Computed values

With r2SCAN meta-GGA, we obtain for the (101) surface of Hf2WSi2 in P4/mbm (13.0 Å film) a density of states within about 0.2 eV of the Fermi level of 0.420 states/eV per atom.
With WC, we obtain for the (11-20) surface of Co3Al4 in R3m (4.1 Å film) a density of states within about 0.2 eV of the Fermi level of 1.025 states/eV per atom, a spin polarisation near the Fermi level of -45.18 % and a largest spin moment on one atom of 1.678 μB.
Calculations on the (100) surface of Hf₃In₄ in P4/mbm (15.2 Å thick film) with HSE12 yield a density of states within about 0.2 eV of the Fermi level of 0.625 states/eV per atom.
Calculations on the (001) surface of CoTi₂S₄ in C2/m (15.3 Å thick film) with r2SCAN meta-GGA yield a density of states within about 0.2 eV of the Fermi level of 0.574 states/eV per atom.